Calculated properties

Compound & Symmetry & Functional & Remark & Result \\
\hline
Se8 Sn3 V1 & #10 & rev-vdW-DF2 & - & electronic density of states near the Fermi level (within about 0.4 eV) 0.465 states/eV per atom; spin polarisation of the electronic states near the Fermi level 33.34 %; maximum atom-resolved spin moment 0.894 Bohr magnetons \\
As & Pm-3m & vdW-DF3-opt2 & - & electronic density of states near the Fermi level (within about 0.4 eV) 0.343 states/eV per atom \\
Mn3Fe6Ni4Pd2 & P-1 & DFT (PBEsol) & doubtful & electronic density of states near the Fermi level (within about 0.4 eV) 1.318 states/eV per atom; spin polarisation of the electronic states near the Fermi level -14.61 %; maximum atom-resolved spin moment 1.647 Bohr magnetons \\
Au1 Co4 Cu5 Hf6 & #38 & DFT (PBEsol) & - & electronic density of states near the Fermi level (within about 0.4 eV) 0.731 states/eV per atom \\